Simulation summary

With r²SCAN, we obtain for NaV8S10 (space group Pm) a formation energy of -1.3 eV per atom.
Calculations on U2BiSe (space group R-3m) with r²SCAN yield a formation energy of -0.9 eV per atom.